DFT results

crystal & space group & theory & E_form [eV/atom] \\
\hline
CeCu2O10RuSr2Y & I4mm & r2SCAN+U & -2.49 \\
BaRhBiSb & Cmcm & r2SCAN+rVV10 & -0.82 \\
C9H21AuBr5P & Cc & r2SCAN+rVV10 & -0.21 \\
Ge5Sr3 & P-62m & r²SCAN & -0.59 \\
Ag5Ba4Sr & P4/mmm & r²SCAN & -0.23 \\
CaCeF6 & Fm-3m & r²SCAN & -4.03 \\
Mg6ZnCoO8 & P4/mmm & r2SCAN+U & -2.64 \\
MnSi2Zr2 & P4/mbm & r²SCAN & -0.78 \\
Fe2ScTa & Fm-3m & r²SCAN & 0.01 \\
BaF6V & C2/m & r2SCAN+U & -3.56 \\
NpO6Ra3 & C2/m & r²SCAN & -3.08 \\
Ca2Rh5ZnB2 & P4/mbm & r²SCAN & -0.60 \\
Cu2La2O5 & C2/c & r2SCAN+U & -2.44 \\
AgCa2In & P4/mmm & r²SCAN & -0.41 \\
Ba2BrGdO3 & P4/nmm & r²SCAN & -3.10 \\
Cr2SnTeO8 & Cmmm & r2SCAN+U & -1.88 \\
Ga3InPd4 & R3 & r²SCAN & -0.61 \\
AlGa2Sc3 & Cmmm & r²SCAN & -0.57 \\
I4KNaRb2 & P2/m & r2SCAN+rVV10 & -1.63 \\
Ca2O2SbSe2 & C2/m & r²SCAN & -1.92 \\
BaPt2Sr & P-6m2 & r²SCAN & -0.88 \\
Al3Ni12Ti & P4/mmm & r²SCAN & -0.44 \\
Ir2NiSi & I4/mcm & r²SCAN & -0.43 \\
Ag5Ga7Sr & Imm2 & r²SCAN & -0.11 \\